Simulation summary

compound; symmetry; system; method; remark; result
HfZrO4; Pc, #7; N–C defect pair (N(O)–C(O)), an ordered alloy, in its lowest form at each charge; HSE06 hybrid DFT; not checked against measurements; "formation enthalpy change ΔHf of the defect (q = +3, EF = E_VBM) at -1.5% hydrostatic volumetric strain 158 meV; formation enthalpy change ΔHf of the defect (q = +3, EF = E_VBM) at +1.5% hydrostatic volumetric strain -179 meV; E_form(ε_biax = -2%) − E_form(ε_biax = 0), (001) plane, q = +3, EF = EV 167 meV; E_form(ε_biax = +2%) − E_form(ε_biax = 0), (001) plane, q = +3, EF = EV -252 meV; ΔE^f (q = +3, EF = Ev, σ ∥ [100], ε = -1%) 124 meV; ΔE^f (q = +3, EF = Ev, σ ∥ [100], ε = +1%) -127 meV"
adsorbed F atom (F_ad) on free-standing monolayer 1T-ZrS2; -; -; r²SCAN+rVV10; "depends on the cell's size; the carrier is lower when delocalised; the same atoms are lower as another defect; such values missed their lab check"; "double donor level (+2/+1) above Ev -0.77 eV; double donor level (+2/+1) below Ec 2.31 eV; defect level ε(+2/+1) with respect to the vacuum level -7.57 eV"
indium zinc oxide (amorphous, 1 In per 2 Zn); -; "O atom (neighbours Zn at 1.88 Å (which has 3 O), Zn at 2.01 Å (5 O), Zn at 2.12 Å (4 O), In at 2.16 Å (5 O); 2.63 Å from the defect) at interstitial H (charge 0; as H on metal; nearest metals Zn at 1.7 Å, In at 2.2 Å, Zn at 2.3 Å, Zn at 2.7 Å and In at 3.2 Å)"; LAK on r²SCAN geometries; "a learned potential made the glass; the structure isn't a minimum in HSE06; this form is never the stable one in HSE06"; "s-like net spin within the atom's PAW radius 0.002 electrons; atomic p spin population (PAW sphere) 0.110 electrons"
Ru2Si; Pnma, #62; Cl at the Ru position, the 4c Ru site whose nearest neighbor is Si at 2.45 Å; PBEsol + defect scattering theory; not checked against measurements; Tr(Δρ0)/(3c) (c → 0) 43.6 μΩ cm per at.%
porous organosilicate glass (SiCOH) with two methyl groups to three Si (modelled as Si27C18O45H54); -; one CO2 molecule, at one cell's bottleneck, centred 2.64 Å from the nearest atom of the undisturbed glass, closest contact C to H 2.75 Å, at the transition state; r²SCAN+rVV10; "the glass is a bond-switching model; one of the path's saddles is unconfirmed, so the barrier may be too low; a lower path may be missing"; "net charge of the molecule from Bader analysis -0.01 e; maximum intramolecular bond length d_max 1.169 Å; greatest distance moved by any atom of the glass 0.35 Å; glass strain energy 0.01 eV"
unsupported (100) nanosheet comprising 8 cationic layers of t-ZrO2 (P42/nmc); -; indexed on a 3.6 × 3.6 × 5.2 Å cell, with 3 × (O added as a peroxide) on each face per 37 Å² cell; r²SCAN+rVV10; "not checked against measurements; it may have no barrier to the lower form; only metastable"; "mean bond distance from surface O to its 3 nearest-neighbor cations 2.13 Å; average q_Bader of surface O bound to 3 cations -1.28 e; mean bond length of peroxide O bound to 2 cations (at the surface) 2.24 Å; mean Bader charge of peroxide O bound to 2 cations (at the surface) -0.66 e; mean bond length of peroxide O bound to 3 cations (at the surface) 2.25 Å; mean Bader charge of peroxide O bound to 3 cations (at the surface) -0.74 e"
quartz (SiO2); P3221, #154; Ag in an interstitial position, net spin 1 μB at charge 0 and 0 μB at charge -1, in a metastable form at charge 0; r2SCAN meta-GGA; "one charge is never the lowest (negative U); such values missed their lab check"; "E_rel (q = 0, from the q = -1 geometry) 1.02 eV; dimensionless Huang–Rhys coupling constant S for the defect relaxing in charge state 0 from its charge -1 geometry 24; effective vibrational quantum ħΩ at charge 0 along the generalized coordinate Q between charge states 0 and -1 32 meV; E_rel (q = -1, from the q = 0 geometry) 1.11 eV; dimensionless Huang–Rhys coupling constant S for the defect relaxing in charge state -1 from its charge 0 geometry 25; effective vibrational quantum ħΩ at charge -1 along the generalized coordinate Q between charge states 0 and -1 36 meV"
W native oxide, modeled as a-WO3 with 4.1 OH/nm²; -; HfI4 adsorbed, 1.46 nm² cell; r²SCAN+rVV10; one patch of a glass that a learned potential made; "difference in cell dipole moment, after minus before adsorption (positive if its positive end points outward) -0.16 e Å; shift in the adsorption energy due to zero-point vibrations 0.01 eV; entropy change upon adsorption within the harmonic approximation, T = 250 °C, p = 1 bar -192 J/(mol K)"
decomposition of adsorbed CH3C(O)NCH to adsorbed CH3C(O)N and adsorbed CH on the Ni(111) surface; -; -; harmonic transition-state theory on optB88-vdW//rev-vdW-DF2; the same calculation in rev-vdW-DF2 missed its lab check on barriers; "lg(k_fwd/s⁻¹) at 200 °C 3.4; lg(k_fwd/s⁻¹) at 300 °C 5.1; lg(k_fwd/s⁻¹) at 400 °C 6.3; log₁₀(k_−1/s⁻¹), reverse step, per site with θ = 1 for each reacting adsorbate, T = 300 °C 0.7"
an extra Rb atom in amorphous InGaZnO4; -; charge +1, Fermi level at mid-gap, mean over cells' lowest sites; PBEsol on r²SCAN geometries; "not checked against measurements; a learned potential made the glass"; "incorporation energy with respect to bulk Rb -2.24 eV; formation energy with μ_Rb set to the energy of an isolated Rb atom -3.07 eV"
Si dangling bond (three C back-bonds) near the nitrided SiO2/4H-SiC(0001) and (000-1) interfaces; -; 0.7 Å into the 4H-SiC from interface 1, the Si face, (0001), of 4H-SiC against nitrided SiO2, total charge 0, reaction: Si• + H2 → Si-H + H; RPBE; "one path at one site in one model; the end was held apart, and is no minimum; a doubtful saddle; no saddle lies above both ends; the same calculation in HSE06 missed its lab check"; Ea,rev 0.00 eV
Si(110) surface with H termination; -; reaction SiH3(g) + H* → SiH4(g) (abstraction by a radical) at a surface Si atom, 1.25 nm² cell; RPBE//r²SCAN+rVV10; "not checked against measurements; the surface has already gained unpaired spins"; ΔE_ads before reaction (negative if bound) 0.05 eV